DFT results

Pd4Ga (Fdd2) by DFT (r2SCAN) -> heat of formation -0.3 eV atom⁻¹
monoclinic Ba3AgIn3 (C2/m) by DFT (r2SCAN) -> heat of formation -0.5 eV atom⁻¹